Calculated properties

Crystal & Symmetry & Theory & Result \\
\hline
Ge3Sb4O12 & I-43d & DFT (r2SCAN) & gap slope with pressure -29.8 meV/GPa; calculated gap slope with log volume 1.09 eV; calculated least direct gap slope with log volume 1.01 eV; hydrostatic bulk modulus 36.5 GPa \\
SrLaPdAu & Amm2 & DFT (r2SCAN) & plasma frequency 3.93 eV; rms Fermi velocity 4.68 ×10⁵ m/s; resistivity times mean free path 16.0 ×10⁻¹⁶ Ω m²; lowest plasma frequency 3.18 eV; highest plasma frequency 4.46 eV; resistivity times mean free path along best axis 13.2 ×10⁻¹⁶ Ω m² \\
Sr$_2$Pd$_4$GaSb$_3$ & P$\bar{4}$m2 & DFT (r2SCAN) & mean Bader charge (Sr) 1.43 e; mean Bader charge (Pd) -0.71 e; mean Bader charge (Ga) 0.23 e; mean Bader charge (Sb) -0.08 e \\
TaNiIr2 & P4/mmm & DFT (r2SCAN) & site moments (Ta) -0.07 μB; site moments (Ni) 0.47 μB; site moments (Ir) 0.19 μB \\